We ran r²SCAN+U on KTi2F7 (I4/mmm) and found that its heat of formation is -3.55 eV per atom.